{"formula": "AgCu2AsTe4", "sg": "I-42m, No. 121", "xc": "r2SCAN meta-GGA", "ΔEf [eV atom⁻¹]": -0.05}